First-principles data

| crystal | theory | remark | result |
|---|---|---|---|
| dissociation of adsorbed CH$_2$CH into CH$_2$C* and H* on Si-terminated CoSi$_2$(111) | harmonic transition-state theory on optB88-vdW//rev-vdW-DF2 | the same calculation in rev-vdW-DF2 missed its lab check on barriers | lg(k$_{fwd}$/s⁻¹) at 200 °C 2.7; lg(k$_{fwd}$/s⁻¹) at 300 °C 4.7; lg(k$_{fwd}$/s⁻¹) at 400 °C 6.1; base-10 logarithm of the per-site reverse rate constant in s⁻¹ at 300 °C and unit coverages 8.4 |
| reaction of adsorbed cyclo[C(CHCH$_2$)CHCHCHCH] with adsorbed O to adsorbed cyclo[C(CHCH)CHCHCHCH] and OH on Ru(10$\bar{1}$1) | harmonic transition-state theory on r²SCAN+rVV10//rev-vdW-DF2 | the same calculation in rev-vdW-DF2 missed its lab check on barriers | log10 of the forward reaction rate per site in s⁻¹ at unit coverages and 200 °C 0.2; log10 of the forward reaction rate per site in s⁻¹ at unit coverages and 300 °C 2.5; log10 of the forward reaction rate per site in s⁻¹ at unit coverages and 400 °C 4.1; base-10 logarithm of the per-site reverse rate constant in s⁻¹ at 300 °C and unit coverages 4.2 |
| CH$_3$O* → CH$_3$* + O* on Mo(111) | harmonic transition-state theory on RPBE//rev-vdW-DF2 | - | lg(k$_{fwd}$/s⁻¹) at 200 °C -0.5; lg(k$_{fwd}$/s⁻¹) at 300 °C 1.8; lg(k$_{fwd}$/s⁻¹) at 400 °C 3.5; base-10 logarithm of the per-site reverse rate constant in s⁻¹ at 300 °C and unit coverages -5.3 |
| AlHCl* → AlCl* + H* on Ir(111) | harmonic transition-state theory on rev-vdW-DF2 | this method missed its lab check on barriers; a bond is so stretched that an adsorbate may be little more than its pieces | lg(k$_{fwd}$/s⁻¹) at 200 °C 12.0; lg(k$_{fwd}$/s⁻¹) at 300 °C 12.3; lg(k$_{fwd}$/s⁻¹) at 400 °C 12.4 |